DFT results

[DFT-PBE] ordered SrTi0.5Hf0.5O3 (P4/mmm): volume = 13.2 Å³ per atom
[PET-OMat-S (machine-learned potential)] Ni3Cd3AlAs (Pmm2), under an applied pressure of 7.5 GPa: volume = 15.0 Å³ per atom
[PET-OMat-S (machine-learned potential)] TeMoO6 (Pmm2), under an applied pressure of 12 GPa: volume = 13.1 Å³ per atom
[DFT-PBE] Ti7NbC4 (R3m): volume = 13.5 Å³ per atom